First-principles data

DFT (PBEsol) gives cubic calcium metagermanate perovskite [Pm-3m] a bulk modulus K of 191 GPa. In the lab, CaGeO3 (perovskite, Pnma) shows a bulk modulus of 198 GPa (isotropic aggregate).
HSE06 hybrid DFT gives Al substituting for Co in CaCoGa4 [P21/m] (1 in 4) a ΔE_sub of -0.07 eV.
r2SCAN meta-GGA gives the (001) surface of Ni4Au2Sn7 [C2/m] (8.2 Å film) a workfunction of 4.75 eV.
HSE03 predicts that a neutral zinc monovacancy (site 3 of 3) in orthorhombic Rh₃Zn₂Al [Cmmm] (periodic cell with 36 atoms) has an electronic density of states near the Fermi level (within about 0.4 eV) of 0.339 states/eV per atom.
r2SCAN meta-GGA predicts that rhombohedral Pd₃AuSn₂Sb₆ [R-3] has an electronic density of states near the Fermi level (within about 0.4 eV) of 0.420 states/eV per atom.
r2SCAN+D3(BJ) predicts that a neutral B interstitial in AgCuGa [P-6m2] (36-atom cell, from the pure elements) has a ΔE_f of 2.36 eV.
HISS predicts that the (100) surface of Fe4ZnGa [C2/m] (7.0 Å film) has a calculated VBM–CBM gap of 0.00 eV.
DFT (PBEsol) predicts that a neutral calcium monovacancy (site 2 of 2) in monoclinic Ca₂MnSnSe₄ [P2/m] (periodic cell with 32 atoms) (remark: doubtful) has a total spin moment m_s of the cell of 18 μB.
HSE06 hybrid DFT predicts that the (001) facet of monoclinic IrSiTe [P2₁/c] (t_film = 11.6 Å) (remark: doubtful: it includes the strain energy of another functional's geometry) has a surface formation energy of 1.24 J m-2.
r2SCAN+rVV10 gives selenium replacing sulfur (site 1 of 3) in hexagonal La₃MnGaS₇ [P6₃] (1/14 substitution) (remark: not the ground state) a total spin moment m_s of the cell of 10 μB and a largest local spin magnetic moment μ_spin of 4.407 μB.
DFT (PBEsol) gives trigonal TiCu₂F₈ [P-3m1] a total magnetic moment per atom of 0.04 μB per atom.
N12-SX gives the (11-20) facet of rhombohedral MgBe₂Zn₂S₅ [R3m] (t_film = 5.5 Å) a calculated VBM–CBM gap of 3.66 eV.
r2SCAN+D3(BJ) predicts that monoclinic Po₆Bi₅AsSe₃ [Cm] has a cell volume per atom of 33.3 Å³/atom.
DFT (PBEsol) predicts that a film with its surfaces parallel to the (11-20) planes of La₂SbSe (around 9 Å thick, {110} surface in the parent cubic setting, substitutional Ce on the outermost La sites) has a mean distance to the closest neighbouring atom of 2.985 Å, a distance between the outermost atomic planes of 6.931 Å and a substituent–host NN distance in the slab of 2.887 Å.
PET-OMat-S (machine-learned potential) predicts that hexagonal Ti₄SnC₂P [P-6m2] has a cell volume per atom of 13.8 Å³/atom.
HSE12 gives the (101) facet of tetragonal Ag₄Cu [I4/m] (t_film = 10.0 Å) (remark: doubtful: it includes the strain energy of another functional's geometry) a surface formation energy of 1.01 J m-2.
HISS predicts that the (10-10) facet of hexagonal VRu₃ [P6₃/mmc] (t_film = 9.3 Å) (remark: doubtful: it includes the strain energy of another functional's geometry) has a surface formation energy of 2.48 J m-2.
r2SCAN meta-GGA gives monoclinic VNi₅ [C2/m] a unit-cell edge length a of 7.891 Å, a b lattice parameter of 3.454 Å, a lattice parameter c of 4.980 Å, a density ρ of 8.912 g/cm^3, a mean distance to the closest neighbouring atom of 2.446 Å and an angle between the a and c axes of the conventional cell of 109.0 °.
r2SCAN+D3(BJ) predicts that antimony replacing selenium (site 2 of 4) in 6R-tantalum diselenide [R3m] (1/16 substitution) has a ΔE_sub of 2.29 eV.
DFT (PBEsol) gives a film with its surfaces parallel to the (0001) planes of germanium nitride (roughly 8 angstroms thick) an electron affinity of 5.24 eV.
PET-OMat-S (machine-learned potential) gives monoclinic ordered Mg₀.₂Zn₀.₁Hg₀.₇S₀.₆Se₀.₄ [C2] a bulk modulus K of 48 GPa.
HSEsol gives the (100) facet of tetragonal NbVO₅ [P4/nmm] (t_film = 16.9 Å) a calculated E_g^dir of 3.096 eV.
WC predicts that Pb substituting for P in FePSe [P21/c] (1 in 12) (remark: doubtful: it includes the strain energy of another functional's geometry) has a ΔE_sub of 2.62 eV.
PET-OMat-S (machine-learned potential) gives La3NiAl3Ge2 [P-62m] a heat of formation of -0.68 eV atom⁻¹.
HSE06 hybrid DFT gives Sc3Hf3MnTeSe [P-6] a total magnetic moment per atom of 0.28 μB per atom.
HISS+SOC predicts that orthorhombic CoGeTe [Pbca] (remark: doubtful: the k-points may have missed a band edge, or a crossing of bands) has a calculated VBM–CBM gap of 1.12 eV. When it is measured, the band gap is 0.6 eV (orthorhombic, approximate).
HSE12 gives lithium replacing sodium in tetragonal ordered Cs₀.₅Rb₀.₅NaS [P4mm] (1/8 substitution) a calculated maximum gap around the Fermi energy of 3.723 eV and a calculated HOMO-LUMO gap of 3.723 eV.
HSE06 hybrid DFT predicts that the (100) facet of orthorhombic bismuth indate [Pna2₁] (t_film = 11.9 Å) has a mean distance to the closest neighbouring atom of 2.111 Å, a geometric slab thickness excluding atomic radii of 11.15 Å and a minimum distance between any two atoms of 2.021 Å.
DFT (PBEsol) gives the (100) facet of tetragonal BaAu₂GaSi [P4/nmm] (t_film = 9.1 Å) a workfunction of 3.65 eV.
DFT (PBEsol) gives a neutral iridium antisite on the zinc site (site 3 of 4) in orthorhombic IrCuZn₆ [Pmm2] (periodic cell with 32 atoms) an electronic density of states near the Fermi level (within about 0.4 eV) of 0.344 states/eV per atom.
WC gives the (001) facet of tetragonal CeScSi [I4/mmm] (t_film = 7.8 Å) (remark: doubtful: it includes the strain energy of another functional's geometry) a surface formation energy of 0.91 J m-2.
optB88-vdW predicts that lead replacing gallium in hexagonal Hf₂Mn₃Ga [P6₃/mmc] (1/6 substitution) has an electronic density of states near the Fermi level (within about 0.4 eV) of 1.023 states/eV per atom.